{"formula": "MgO", "sg": "Fm-3m", "case": "interstitial Ar", "xc": "DD-RSH-CAM", "remark": "the guest may have taken a host atom's site", "distance from the Ar atom to its nearest neighbour, Mg (charge +3) [Å]": 2.34, "distance from the Ar atom to its nearest neighbour, Mg (charge +2) [Å]": 2.32}